Computed values

Calculations on rhombohedral ZrTaMn₄ in R3m with r2SCAN yield a magnetic moment of 0.77 μB/atom.

Calculations on YScOSe2 in P4/nmm with r2SCAN yield a bulk modulus of 79 GPa.

Calculations on tetragonal SrMg₂AuGe in I4mm with r2SCAN yield a colour CIELAB (L*) of 79, a colour CIELAB (a*) of -4, a colour CIELAB (b*) of -3 and a colour CIELAB (C*) of 5.

Calculations on monoclinic RaGdCl₅ in C2/c with r2SCAN+rVV10 yield an electron density of states mass of 37 m_e, an effective density of conduction states at 300 K of 5.6e+21 per cm³, a distance to the next conduction band of its spin of 0.00 eV, a distance to the conduction bottom of the other spin of 0.93 eV, a hole mass of 1.5 m_e and a hole density of states mass of 1.1 m_e.

With r2SCAN, we obtain for orthorhombic Y₃Au in Cmcm a states at the Fermi level per eV per atom of its element (Y 4d) of 0.85 and a states at the Fermi level per eV per atom of its element (Au 5d) of 0.060.

With r2SCAN, we obtain for monoclinic LaYO₂Se in P2₁/m an elastic constant (C46) of -9.1 GPa.

With r2SCAN, we obtain for orthorhombic V₃Mo₂B₆ in Cmmm an electrons per atom (filled shells, V 3d) of 3.9, a band centre from the Fermi level (filled shells, V 3d) of -2.88 eV, an electrons per atom (filled shells, Mo 4d) of 5.2, a band centre from the Fermi level (filled shells, Mo 4d) of -3.81 eV, an electrons per atom (filled shells, B 2p) of 2.5 and a band centre from the Fermi level (filled shells, B 2p) of -5.47 eV.

With r2SCAN+rVV10 shifted to the HSE06 gap, we obtain for triclinic Gd₆FeCl₁₀ in P-1 a theoretical onset above band gap of 0.04 eV, an onset of direct absorption at 10 per μm of 1.91 eV, a direct absorption at 589 nm of 9.7 per μm and an efficiency of an ideal solar cell 0.5 μm thick by direct absorption of 25.0 %.

With r2SCAN, we obtain for BaWTeO5F2 in P21/c an energy above hull of 0.0 meV/atom, a cohesive energy of 5.34 eV/atom, a density of 6.17 g/cm³ and a formation energy with spin-orbit coupling of -2.509 eV/atom.

Calculations on BaNdReN4 in P21/m with r2SCAN shifted to the HSE06 gap yield a refractive index at long wavelengths of 2.37, an electronic permittivity of 5.60, a refractive index at 589 nm of 2.48, a birefringence at long wavelengths of 0.099, a birefringence at 589 nm of 0.105 and a Abbe number of 15.

With r2SCAN+rVV10, we obtain for trigonal NaGaP₂Se₆ in P-31c a nearest neighbours (P–Se) of 2.20 Å, a nearest neighbours (Ga–Se) of 2.63 Å and a nearest neighbours (Na–Se) of 2.94 Å.

Calculations on cubic NbRuZn₄ in F-43m with r2SCAN yield a mean Bader basin volume (Nb) of 14.9 Å³, a mean Bader basin volume (Ru) of 18.7 Å³ and a mean Bader basin volume (Zn) of 12.3 Å³.

Calculations on trigonal RbHoSnBr₆ in P312 with r2SCAN+rVV10 yield an electron density of states mass of 2.0 m_e, an effective density of conduction states at 300 K of 7.3e+19 per cm³, a distance to the next conduction band of 0.16 eV, a hole mass of 5.1 m_e, a hole density of states mass of 5.7 m_e and an effective density of valence states at 300 K of 3.4e+20 per cm³.

Calculations on HfNb2Ga2 in P4/mbm with r2SCAN yield a mean Bader charge (Hf) of 1.11 e, a mean Bader charge (Nb) of 0.55 e and a mean Bader charge (Ga) of -1.10 e.

With r2SCAN, we obtain for orthorhombic LaBi₂TaO₇ in Imma an energy above hull of 80 meV/atom, a cohesive energy of 5.73 eV/atom, a density of 8.57 g/cm³ and a formation energy with spin-orbit coupling of -2.329 eV/atom.

Calculations on CaNi2Ge2 in I4/mmm with r2SCAN (remark: metallic, and in good metals electrons carry most of the heat) yield an electronic thermal conductivity by Wiedemann Franz at 300 K of 41 W/(m K), a bulk over shear modulus of 2.16, a longitudinal sound speed of 5.06 km/s, a transverse sound speed of 2.71 km/s, a mean sound speed of 3.02 km/s, a Debye temperature of 355 K and a minimum lattice thermal conductivity of 0.90 W/(m K).

With r2SCAN, we obtain for cubic HoCu₄Au in F-43m a formation energy of -0.37 eV/atom.

Calculations on tetragonal UCu₂Ge₂ in I4/mmm with r2SCAN yield a largest spin moment within a sphere of 2.51 μB. Measurements on UCu2Ge2 (I4/mmm) find an ordered moment of 1.6 μB (ThCr2Si2 type, for U).

With r2SCAN, we obtain for the 119Sn nuclear gamma resonance (NGR) spectrum of tetragonal TiPd₆Sn in P4/mmm an isomer shift against CaSnO3 or SnO2 (Sn) of 1.70 mm/s, a quadrupole splitting (Sn) of -0.10 mm/s, a field gradient Vzz (Sn) of 1.26 ×10²¹ V/m² and a field gradient's asymmetry (Sn) of 0.00.

With r2SCAN+rVV10, we obtain for rhombohedral RbAg₂IrCl₆ in R-3 a field gradient Vzz (Cl) of 16.6 ×10²¹ V/m², a field gradient's asymmetry (Cl) of 0.14, a quadrupole coupling size (Cl) of 32.7 MHz and a highest NQR line (Cl) of 16.4 MHz.

Calculations on RbTlThCl6 in P-31c with r2SCAN+rVV10 yield a field gradient Vzz (Th) of 9.42 ×10²¹ V/m², a field gradient's asymmetry (Th) of 0.00, a quadrupole coupling size (Th) of 708 MHz, a highest NQR line (Th) of 212 MHz, a field gradient Vzz (Cl) of 3.32 ×10²¹ V/m² and a field gradient's asymmetry (Cl) of 0.61.

With r2SCAN, we obtain for cubic MnFe₁₅ in Pm-3m a colour CIELAB (L*) of 79, a colour CIELAB (a*) of 2, a colour CIELAB (b*) of 3 and a colour CIELAB (C*) of 4.

With r2SCAN+rVV10, we obtain for monoclinic Y₂BC in C2/m an elastic constant (C46) of -0.9 GPa.

Calculations on SrMg14FeO16 in Pmmm with r2SCAN+U yield a mean Bader charge (Sr) of 1.47 e, a mean Bader charge (Mg) of 1.74 e, a mean Bader charge (Fe) of 1.38 e and a mean Bader charge (O) of -1.70 e.